Calculated properties

NpNCl (R-3m)
functional: r2SCAN+rVV10
net magnetization: 1.00 Bohr magnetons per atom

Mg2B25 (P-4n2)
functional: r²SCAN
net magnetization: 0.00 Bohr magnetons per atom

Ca5Sb2P (Pnma)
functional: r2SCAN+rVV10
net magnetization: 0.00 Bohr magnetons per atom

CrAs2F (P-1)
functional: r²SCAN
net magnetization: 0.00 Bohr magnetons per atom

RhMnSbO6 (C2/c)
functional: r2SCAN+U
net magnetization: 0.33 Bohr magnetons per atom

ZnRh2Ba2 (R-3m)
functional: r2SCAN+rVV10
net magnetization: 0.00 Bohr magnetons per atom

η-carbide-type Ni2Ti4O
functional: PBE+D3
remark: in its own antiferromagnetic order
net magnetization: 0.00 Bohr magnetons per atom

U2AgLi6N6 (P-31c)
functional: r²SCAN
net magnetization: 0.00 Bohr magnetons per atom

NaTeF6 (P312)
functional: r²SCAN
net magnetization: 0.00 Bohr magnetons per atom

RuSrB (P4/nmm)
functional: r2SCAN+rVV10
net magnetization: 0.00 Bohr magnetons per atom

Re2Cd2O7 (Fd-3m)
functional: BLYP
net magnetization: 0.00 Bohr magnetons per atom

LiTl3Np2S6 (C2/m)
functional: r2SCAN+rVV10
net magnetization: 0.00 Bohr magnetons per atom

Ir3La (R-3m)
functional: r2SCAN0
net magnetization: 0.00 Bohr magnetons per atom

Cu2AuF8 (P-1)
functional: r2SCAN+rVV10
net magnetization: 0.27 Bohr magnetons per atom

Ag2Sr8Ge (Cm)
functional: r²SCAN
net magnetization: 0.00 Bohr magnetons per atom

MoOF2 (I4/m)
functional: r2SCAN+U
net magnetization: 0.00 Bohr magnetons per atom

Ag6CaF12 (P-1)
functional: r²SCAN
net magnetization: 0.00 Bohr magnetons per atom

In2AuSr8 (C2/m)
functional: r²SCAN
net magnetization: 0.00 Bohr magnetons per atom

inverse spinel TiFe2O4 (Imma)
functional: r2SCAN+U
net magnetization: 0.00 Bohr magnetons per atom
experiment: TiFe2O4 (spinel, Fd-3m): saturation moment per atom = 0.0514 μB

Sr5P3 (P6_3/mcm)
functional: r2SCAN+rVV10
net magnetization: 0.00 Bohr magnetons per atom

Y2La2Ge2N (I4/mmm)
functional: r²SCAN
net magnetization: 0.00 Bohr magnetons per atom

SrF3 (Cmcm)
functional: r²SCAN
net magnetization: 0.25 Bohr magnetons per atom

Li4Mn3SbP4O16 (P1)
functional: r2SCAN+U
net magnetization: 0.14 Bohr magnetons per atom

Y4ZnPTe2 (P2/m)
functional: r2SCAN+rVV10
net magnetization: 0.00 Bohr magnetons per atom

Ca3Ge (P21/m)
functional: r²SCAN
net magnetization: 0.00 Bohr magnetons per atom

Ba5Si2Sb (I4/mcm)
functional: r²SCAN
net magnetization: 0.00 Bohr magnetons per atom

Ca2SrBa (Cm)
functional: r²SCAN
net magnetization: 0.01 Bohr magnetons per atom

Cs3KV2Br9 (C2/m)
functional: r2SCAN+U+rVV10
net magnetization: 0.00 Bohr magnetons per atom

Ca8AgZn2 (C2/m)
functional: r²SCAN
net magnetization: 0.00 Bohr magnetons per atom

Cs2Hg2NiBr8 (C2/m)
functional: r2SCAN+U+rVV10
net magnetization: 0.00 Bohr magnetons per atom

Au3Cs8I4 (C2/m)
functional: r2SCAN+rVV10
net magnetization: 0.00 Bohr magnetons per atom

half-Heusler PdYbSb
functional: r²SCAN
net magnetization: 0.16 Bohr magnetons per atom